[r2SCAN ΔSCF on r2SCAN+rVV10 geometries] fluorinated monoclinic HfO2(001), with 7.6 bridging F per nm², Si atom (bonded to N and 3 C; one of 2 alike) of intact adsorbed SiMe3(NHSiMe3), coverage 0.95 per nm² (remark: not checked against measurements; one of several forms of this termination; the surface is metastable, as it has a lower form): Si 2p3/2 CLS vs. Si bonded to N and 3 C in gas-phase SiMe3(NHSiMe3) = 0.10 eV, initial-state part of the Si 2p3/2 shift (relative to Si bonded to N and 3 C in gaseous SiMe3(NHSiMe3)) = 1.01 eV, final-state (screening) part of the Si 2p3/2 shift (relative to Si bonded to N and 3 C in gaseous SiMe3(NHSiMe3)) = -0.91 eV
[HSE06 ΔSCF on r2SCAN+rVV10 geometries] wurtzite ZnO(10-10) face after fluorination to 11.9 F atoms per nm², Si atom (in Cl2HSi; bonded to H and 2 Cl, and to O of the surface) of reacted SiHCl3 (split into Cl2HSi (on O) and Cl (on Zn)), coverage = 0.75/nm2 (remark: not checked against measurements; the surface is metastable, as it has a lower form; other products may be lower): ΔE_b(Si 2p3/2) relative to the Si site with bonds to H and 3 Cl in an isolated SiHCl3 molecule = 0.10 eV